hybrid DFT (HSE06) run on Nb2MnFeIr2Al2 (P-4m2) finished: net magnetization = 0.13 μ_B/atom
WC run on TiAg (Pm-3m), on the lattice of TiRu (remark: doubtful) finished: net magnetization = 0.32 μ_B/atom
hybrid DFT (HSE06) run on CdVF6 (Fm-3m), antiferromagnetic order between adjacent (001) planes finished: net magnetization = 0.00 μ_B/atom
r2SCAN+D3(BJ) run on Ca3Fe2O5Br2 (I4/mmm), ε_biax = -4.5% in the (001) plane finished: net magnetization = 0.71 μ_B/atom
DFT (LDA) run on CdRhCo2C (P4/mmm) finished: net magnetization = 0.20 μ_B/atom
DFT (r2SCAN) run on Fe2PdAl2B2 (Cmmm), under biaxial strain of -2.4% in the (001) plane, other dimensions fixed finished: net magnetization = 0.40 μ_B/atom
DFT (PBEsol) run on CoAu2PdIn (P3m1) finished: net magnetization = 0.29 μ_B/atom
mBEEF run on Fe5Pb (P-3m1), ferromagnetically ordered finished: net magnetization = 2.21 μ_B/atom
PBEsol+D3(BJ)-ATM run on VZnGa (P63/mmc), at 6 GPa finished: net magnetization = 0.31 μ_B/atom
TM run on CaReF6 (R-3m) finished: net magnetization = 0.38 μ_B/atom
r2SCAN+SOC run on UAu2Ge2 (I4/mmm) (remark: not the ground state) finished: net magnetization = 0.55 μ_B/atom
PBEsol+SOC run on FeNi4Zn3 (P4/mmm), ε_biax = +2% in the (001) plane finished: net magnetization = 0.43 μ_B/atom
OFR2 run on Fe8Al3 (R-3m), spins ferromagnetic finished: net magnetization = 1.53 μ_B/atom
MGGAC run on Mn2Sn (P-62m), spins ferromagnetic finished: net magnetization = 2.36 μ_B/atom [experiment: Mn2Sn (P63/mmc): saturation moment per atom = 0.9 μB]
DFT (PBEsol) run on Fe5GaSi2 (I4/mmm) finished: net magnetization = 0.37 μ_B/atom
hybrid DFT (HSE06) run on BaSrTiRuO6 (F-43m), +1.5% uniaxial strain along [111] finished: net magnetization = 0.20 μ_B/atom
hybrid DFT (HSE06) run on Cu2Ni2TeO6 (C2/m) finished: net magnetization = 0.36 μ_B/atom
DFT (r2SCAN) run on BaCrFeP2O8 (R3) finished: net magnetization = 0.46 μ_B/atom
LDA (VWN) run on TiNb2Pb (P42/mmc) finished: net magnetization = 0.00 μ_B/atom
optB86b-vdW run on MnPd (P4/mmm), -0.75% uniaxial strain along [001] finished: net magnetization = 0.00 μ_B/atom
HSE06+D3(BJ) run on VPtS4 (Cm), ↑↑↓ finished: net magnetization = 0.06 μ_B/atom
hybrid DFT (HSE06) run on Mo2Re2S3Te5 (P3m1), under 0.5 GPa finished: net magnetization = 0.11 μ_B/atom
DFT (r2SCAN) run on Co2CuIn4 (C2/m), on the lattice of Co2CuAl4 finished: net magnetization = 0.27 μ_B/atom
PBEsol+SOC run on KNiCl3 (Pm-3m), on the lattice of KHgCl3 finished: net magnetization = 0.37 μ_B/atom
hybrid DFT (HSE06) run on CsMnC3N3 (Fm-3m), under uniaxial strain of -2.25% in the [111] direction, other dimensions fixed finished: net magnetization = 0.12 μ_B/atom
DFT (PBEsol) run on CsMnFeO6 (P-31m), in the unit cell of CsMnOsO6 (remark: doubtful) finished: net magnetization = 0.33 μ_B/atom
DFT (LDA) run on VMnIrRh (Pmmm), ε_biax = +1.5% in the (001) plane finished: net magnetization = 0.33 μ_B/atom
BEEF-vdW run on MnFeCo4Ga2 (R-3m), R-3m order with 100% unlike pairs finished: net magnetization = 1.15 μ_B/atom
DFT (r2SCAN) run on MnPtNiGa (F-43m), under 4 GPa finished: net magnetization = 1.12 μ_B/atom
LDA (VWN) run on Y2CoNi (P4/mmm) finished: net magnetization = 0.09 μ_B/atom
DFT (r2SCAN) run on LiMn3Zn2O8 (C2/c) finished: net magnetization = 0.71 μ_B/atom
DFT (r2SCAN) run on potassium hexabromoosmate (Fm-3m), under uniaxial strain of +2% in the [111] direction, other dimensions fixed finished: net magnetization = 0.22 μ_B/atom